With r2SCAN with spin-orbit coupling, we obtain for monoclinic Ag₂HgGeTe₂Se₂ (C2) a r²SCAN spin-splitting energy ΔE at the CBM of 111 meV, a CBM k-linear spin-splitting strength (r2SCAN+SOC) of 2.63 eV Å, a relative weight of the Rashba component in the r2SCAN conduction-band-edge spin texture of 63 %, a single-axis share of the spin texture at the conduction band minimum in r²SCAN of 97 %, a r2SCAN overall share of conduction-band-edge spins along a single axis of 95 % and a valley splitting at the valence band maximum (r2SCAN) of 0.000 meV. With r2SCAN with spin-orbit coupling, we obtain for cubic Pb₆SiO₈ (F-43m) a r²SCAN spin-splitting energy ΔE at the CBM of 9 meV, a CBM k-linear spin-splitting strength (r2SCAN+SOC) of 0.24 eV Å, a relative weight of the Rashba component in the r2SCAN conduction-band-edge spin texture of 100 %, a single-axis share of the spin texture at the conduction band minimum in r²SCAN of 50 %, a r2SCAN overall share of conduction-band-edge spins along a single axis of 33 % and a valley splitting at the valence band maximum (r2SCAN) of 0.000 meV.